| formula | space group | system | functional | remark | result |
|---|---|---|---|---|---|
| polar orthorhombic (Pca21) HfO2 with Nb on 12.5% of the cation sites and N on 6.25% of the anion sites | - | stress-free, one quasi-random Hf28Nb4O60N4 cell | r2SCAN+rVV10 | - | ρ 10.070 g/cm³; effective IR-active phonon frequency 312 cm⁻¹ |
| AlN (wurtzite), O content 6.25% of anion sites, compensating cation vacancies 2.08% of cation sites | - | Al47N45O3 supercell, -1% biaxial strain in the (0001) film plane | r2SCAN+rVV10 | - | ρ 3.301 g/cm³; effective polar phonon frequency perpendicular to the c axis 695 cm⁻¹; ω_eff,∥ of the polar phonons (∥ c) 617 cm⁻¹ |
| substoichiometric polar Pca2_1 HfO2 with uncompensated oxygen vacancies occupying 3.12% of the O sublattice | - | Hf32O62 supercell, 0% biaxial strain in the (111) film plane | r2SCAN+rVV10 | - | ρ 10.561 g/cm³; effective IR-active phonon frequency 315 cm⁻¹ |
| tetragonal (P42/nmc) ZrO2 with Si on 3.12% of the cation sites | - | stress-free, one quasi-random Zr31SiO64 cell | r2SCAN+rVV10 | - | ρ 6.026 g/cm³; effective IR-active phonon frequency 228 cm⁻¹ |
| solid Ga(C9H19N)(C3HF6O)3 (C9H19N has SMILES CC1(C)CCCC(C)(C)N1, C3HF6O has SMILES [O-]C(C(F)(F)F)C(F)(F)F) | - | molecular solid, P21/c, 4 f.u. per primitive cell, assumed isostructural with the indium analogue | rev-vdW-DF2 | - | mass density 1.836 g/cm³; lattice parameter (unique axis) 11.098 Å |
| w-AlN:Gd with Gd at 16.7% of cation sites | - | (0001) film, biaxial strain ε = -1%, one quasi-random cation arrangement in an Al40Gd8N48 cell | r2SCAN+rVV10 | - | ρ 4.578 g/cm³; effective polar phonon frequency perpendicular to the c axis 599 cm⁻¹; ω_eff,∥ of the polar phonons (∥ c) 532 cm⁻¹ |
| Ti | P6_3/mmc, no. 194 | randomly located hydrogen interstitial defects (H_i), concentration of 3.1 per 100 host sites | DFT (PBEsol) | - | mass density 4.75 g/cm³; volume change relative to the perfect crystal with the same number of lattice sites (uncertainty at least 0.5 percentage points) 0.2 % |
| tetragonal (P42/nmc) Hf0.5Zr0.5O2:Ba with Ba at a cation-site fraction of 3.12% and compensating V_O at an O-site fraction of 1.56% | - | coherent with the (111) plane of the polar phase at -2% biaxial strain, in its own most stable orientation, one SQS supercell (Zr16Hf15BaO63) | r2SCAN+rVV10 | the tetragonal cell is distorted, and is tetragonal only on average | ρ 8.112 g/cm³; effective IR-active phonon frequency 269 cm⁻¹ |
| Y-substituted polar orthorhombic ZrO2 with Y on 6.25% of cation sites, having compensating vacancies on 1.56% and uncompensated vacancies on 1.56% of its O sites | - | fully relaxed, single Zr30Y2O62 SQS | r2SCAN+rVV10 | - | ρ 5.933 g/cm³; effective IR-active phonon frequency 296 cm⁻¹ |
| noncentrosymmetric orthorhombic Pca2₁ polymorph of ZrO2 | - | (111) growth plane, +3% biaxial strain | r2SCAN+rVV10 | - | ρ 5.838 g/cm³; effective IR-active phonon frequency 267 cm⁻¹ |
| polar orthorhombic (Pca21) Hf0.5Zr0.5O2 with Ge on 6.25% of the cation sites | - | stress-free, one quasi-random Hf15Zr15Ge2O64 cell | r2SCAN+rVV10 | - | ρ 8.093 g/cm³; effective IR-active phonon frequency 295 cm⁻¹ |
| polar orthorhombic (Pca21) ZrO2 with Mg on 3.12% of the cation sites and compensating vacancies on 1.56% of the O sites | - | (111) film, biaxial strain ε = -1%, one quasi-random cation arrangement in a Zr31MgO63 cell | r2SCAN+rVV10 | - | ρ 5.971 g/cm³; effective IR-active phonon frequency 309 cm⁻¹ |
| w-AlN:Yb with Yb at 33.3% of cation sites | - | fully relaxed, single Al32Yb16N48 SQS | r2SCAN+rVV10 | - | ρ 6.084 g/cm³; effective polar phonon frequency perpendicular to the c axis 571 cm⁻¹; ω_eff,∥ of the polar phonons (∥ c) 470 cm⁻¹ |
| HfO2 (polar orthorhombic, Pca2_1) co-doped with Al on 3.12% and Gd on 3.12% of cation sites, with charge-compensating vacancies on 1.56% of the O sublattice | - | fully relaxed, single Hf30AlGdO63 SQS | r2SCAN+rVV10 | - | ρ 10.181 g/cm³; effective IR-active phonon frequency 304 cm⁻¹ |
| w-Al0.75Sc0.25N:Ga with Ga at 8.33% of cation sites | - | (0001) film, biaxial strain ε = 0%, one quasi-random cation arrangement in an Al32Sc12Ga4N48 cell | r2SCAN+rVV10 | - | ρ 3.601 g/cm³; effective polar phonon frequency perpendicular to the c axis 617 cm⁻¹; ω_eff,∥ of the polar phonons (∥ c) 516 cm⁻¹ |
| polar orthorhombic (Pca21) ZrO2 with La on 12.5% of the cation sites and compensating vacancies on 3.12% of the O sites | - | (001) film, biaxial strain ε = 0%, one quasi-random cation arrangement in a Zr28La4O62 cell | r2SCAN+rVV10 | the polar phase is strongly distorted | ρ 6.045 g/cm³; effective IR-active phonon frequency 264 cm⁻¹ |
| wurtzite BeO | - | stress-free | r2SCAN+rVV10 | - | ρ 3.044 g/cm³; effective polar phonon frequency perpendicular to the c axis 741 cm⁻¹; ω_eff,∥ of the polar phonons (∥ c) 701 cm⁻¹ |
| polar orthorhombic (Pca21) ZrO2 with Sc on 6.25% of the cation sites and compensating vacancies on 1.56% of the O sites | - | (001) film, biaxial strain ε = -2%, one quasi-random cation arrangement in a Zr30Sc2O63 cell | r2SCAN+rVV10 | - | ρ 6.032 g/cm³; effective IR-active phonon frequency 321 cm⁻¹ |
| solid Cu3(C5ClF6N2)3 (C5ClF6N2 has SMILES FC(F)(F)c1n[n-]c(C(F)(F)F)c1Cl) | - | molecular crystal, space group P-1, 2 formula units per primitive cell, an ordered model of a disordered crystal | rev-vdW-DF2 | - | mass density 2.399 g/cm³ |
| m-HfO2 (space group P21/c) with uncompensated oxygen vacancies at 1.56% of oxygen sites | - | sharing the in-plane lattice of the polar phase's (111) film at 0% biaxial strain, in the orientation where its own energy is lowest, Hf32O63 computational cell | r2SCAN+rVV10 | the monoclinic phase is strongly distorted | ρ 9.998 g/cm³; effective IR-active phonon frequency 285 cm⁻¹ |
| wurtzite AlN co-doped with Zn (8.33% of cation sites) and Ti (8.33% of cation sites) | - | (0001) film, biaxial strain ε = +2%, one quasi-random cation arrangement in an Al40Zn4Ti4N48 cell | r2SCAN+rVV10 | - | ρ 3.500 g/cm³; effective polar phonon frequency perpendicular to the c axis 613 cm⁻¹; ω_eff,∥ of the polar phonons (∥ c) 522 cm⁻¹ |
| tetragonal (P42/nmc) HfO2 with Sr on 6.25% of the cation sites and compensating vacancies on 3.12% of the O sites, with the dopants filling adjacent cation planes in turn, normal to the polar phase's c axis | - | stress-free, Hf30Sr2O62 cell | r2SCAN+rVV10 | the tetragonal cell is distorted, and is tetragonal only on average | ρ 10.109 g/cm³; effective IR-active phonon frequency 248 cm⁻¹ |
| monoclinic (P21/c) ZrO2 with Sr on 3.12% of the cation sites and W on 3.12% of the cation sites | - | stress-free, one quasi-random Zr30SrWO64 cell | r2SCAN+rVV10 | - | ρ 5.956 g/cm³; effective IR-active phonon frequency 339 cm⁻¹ |
| wurtzite Al0.75Sc0.25N with Gd on 12.5% of the cation sites | - | stress-free, one quasi-random Al30Sc12Gd6N48 cell | r2SCAN+rVV10 | - | ρ 4.241 g/cm³; effective polar phonon frequency perpendicular to the c axis 569 cm⁻¹; ω_eff,∥ of the polar phonons (∥ c) 453 cm⁻¹ |
| Al-substituted polar orthorhombic HfO2 with Al on 6.25% of cation sites, having compensating vacancies on 1.56% and uncompensated vacancies on 3.12% of its O sites | - | fully relaxed, single Hf30Al2O61 SQS | r2SCAN+rVV10 | - | ρ 10.174 g/cm³; effective IR-active phonon frequency 310 cm⁻¹ |
| polar Pca2₁ ZrO2 with cation-site Al and anion-site F fractions of 12.5% and 6.25% respectively | - | fully relaxed, single Zr28Al4O60F4 SQS | r2SCAN+rVV10 | the polar phase is strongly distorted; a more distorted form of the stress-free polar phase is lower | ρ 5.685 g/cm³; effective IR-active phonon frequency 257 cm⁻¹ |
| tetragonal (P42/nmc) HfO2:Mn with Mn at a cation-site fraction of 3.12% and compensating V_O at an O-site fraction of 1.56% | - | fully relaxed, single Hf31MnO63 SQS | r2SCAN+rVV10 | - | ρ 10.367 g/cm³ |
| w-Al0.67Sc0.33N:Gd with Gd at 8.33% of cation sites | - | fully relaxed, single Al28Sc16Gd4N48 SQS | r2SCAN+rVV10 | - | ρ 3.974 g/cm³; effective polar phonon frequency perpendicular to the c axis 576 cm⁻¹; ω_eff,∥ of the polar phonons (∥ c) 463 cm⁻¹ |
| wurtzite Al0.75Sc0.25N doped with Hf (6.25% of cation sites), charge-compensated by cation vacancies (2.08% of cation sites) | - | (0001) film, biaxial strain ε = +2%, one quasi-random cation arrangement in an Al32Sc12Hf3N48 cell | r2SCAN+rVV10 | - | ρ 3.896 g/cm³; effective polar phonon frequency perpendicular to the c axis 589 cm⁻¹; ω_eff,∥ of the polar phonons (∥ c) 423 cm⁻¹ |
| tetragonal (P42/nmc) HfO2:Co with Co at a cation-site fraction of 9.38% and compensating V_O at an O-site fraction of 4.69% | - | fully relaxed, single Hf29Co3O61 SQS | r2SCAN+rVV10 | the tetragonal cell is distorted, and is tetragonal only on average | ρ 10.051 g/cm³; effective IR-active phonon frequency 277 cm⁻¹ |
| Rh | Fm-3m, no. 225 | randomly located boron interstitial defects (B_i), concentration of 12.0 per 100 host sites | DFT (PBEsol) | - | mass density 11.9 g/cm³; volume change relative to the perfect crystal with the same number of lattice sites (uncertainty at least 0.5 percentage points) 7.7 % |
| monoclinic (P21/c) ZrO2 with Nb on 3.12% of cation sites and N on 1.56% of anion sites | - | fully relaxed, single Zr31NbO63N SQS | r2SCAN+rVV10 | - | ρ 5.850 g/cm³; effective IR-active phonon frequency 349 cm⁻¹ |